Simulation summary

| Crystal | Space group | Case | Functional | QTAIM atomic charge q(Br) [e] | QTAIM atomic basin volume of Br [Å3] |
|---|---|---|---|---|---|
| ruthenium aluminide (RuAl) | Pm3̄m | bromine interstitial defect (Brᵢ), most stable site, Br next to 2 Al and 4 Ru, host Al displaced off the lattice sites | DFT (r2SCAN) | -0.80 | 15.5 |